Simulation summary

When an O atom (bonded to 2 In and 1 Ga; 2.86 Å from the defect) at an O vacancy holding one H (charge +1; as H on metal; the missing O was bonded to 2 In and 1 Ga; nearest metals In at 2.0 Å, Ga at 2.0 Å, In at 2.1 Å, Ga at 3.0 Å and In at 3.5 Å) in reduced-density amorphous InGaZnO4 (ρ = 5.24 g cm⁻³) is calculated with r2SCAN meta-GGA (remark: not checked against measurements; a learned potential made the glass; without the cell's charged background, about 0.2 eV higher per unit of positive charge; with the core hole its sign may differ), the initial-state O 1s binding energy relative to the average for oxygen in the defect-free film is 0.51 eV and the initial-state O 1s core-level binding energy shift relative to the same atom in the defect-free structure is 0.05 eV.